Computed values

monoclinic NbAlO4, +3.6% shear strain between [001] and [010]; DFT-PBEsol (remark: doubtful); electron effective mass: 1.30 m0
GaGe2SbS5, atomically thin sheet; AM05 (remark: doubtful); electron effective mass: 0.90 m0
cinnabar (HgS), -0.75% biaxial strain in the (10-10) plane; PBE+D3(BJ); electron effective mass: 0.70 m0; vs experimental value: unstrained HgS (sphalerite, F-43m): electron mass = 0.045 m_e
rhombohedral SnCdS2 [R3m, No. 160]; DFT (LDA) (remark: doubtful); electron effective mass: 0.81 m0
monoclinic ordered In0.75Al0.25N [Pm, No. 6]; PBE+D3; electron effective mass: 0.08 m0
monoclinic ordered AsTa0.5Nb0.5O4 [Pm, No. 6]; optB88-vdW; electron effective mass: 1.60 m0
ordered SnS0.5Se1.5, atomically thin sheet; DFT-PBEsol (remark: doubtful); electron effective mass: 0.32 m0
orthorhombic ZnNaHCl2 [Pmmm, No. 47], at 10 GPa; DFT-PBEsol; electron effective mass: 0.70 m0
trigonal ordered Cd0.75Mg0.25S0.5Se0.5 [P3m1, No. 156]; RPBE; electron effective mass: 0.14 m0
Sr2ZrPbO6 [P4/mmm]; DFT (LDA); electron effective mass: 0.23 m0
orthorhombic ordered Cd0.25Zn0.75O [Amm2, No. 38]; PBE+D4; electron effective mass: 0.10 m0
monoclinic Ti2ZrPb3O9 [Pm, No. 6], +2.25% biaxial strain in the (001) plane; revPBE (remark: doubtful); electron effective mass: 1.06 m0
cubic ordered GeHf0.5Ti0.5O3 [Fm-3m, No. 225], on the lattice of Sn2HfTiO6; DFT-PBE; electron effective mass: 0.29 m0
monoclinic ordered MoSe0.75S1.25 [Cm, No. 8], -2.4% biaxial strain in the (100) plane; r2SCAN+rVV10 (remark: doubtful); electron effective mass: 0.51 m0
monoclinic ordered Ge0.25Si0.75O2 [C2/m, No. 12]; PBE+D3(BJ); electron effective mass: 0.44 m0
WMo3S8 [Imm2], -0.75% uniaxial strain along [100]; PBE+D3(BJ) (remark: doubtful); electron effective mass: 0.57 m0
As2Se3, atomically thin sheet, on the lattice of As2S3; DFT-PBEsol; electron effective mass: 0.92 m0
tetragonal NbSc2NaO6 [P4mm, No. 99]; DFT-PBE; electron effective mass: 0.43 m0
tetragonal Sc2CdS4 [I-4, No. 82]; DFT (LDA); electron effective mass: 1.29 m0
rhombohedral PbSi5N8 [R-3m, No. 166]; GFN1-xTB (tight binding); electron effective mass: 0.29 m0
wurtzite GaP [P63mc], +2.4% uniaxial strain along [11-20]; DFT-PBEsol (remark: doubtful); electron effective mass: 0.33 m0; vs experimental value: GaP (F-43m): electron mass = 0.25 m_e (n-type, cyclotron mass, B along [100], pulsed-field cyclotron resonance)
ScBiO2Se [I4mm]; DFT-PBE; electron effective mass: 0.33 m0
monoclinic PtP2SnSe6 [C2, No. 5], +1% uniaxial strain along [001], other dimensions held; rev-vdW-DF2; electron effective mass: 0.55 m0
triclinic ordered Sn0.25Ge0.25Si0.5O2 [P1, No. 1], +1% biaxial strain in the (001) plane, other dimensions held; DFT-PBE; electron effective mass: 0.67 m0